At the hybrid DFT (HSE06) level, TlAuBr$_4$ in P2$_1$/c, no. 14 shows a calculated E$_{gap}$ of 2.09 eV.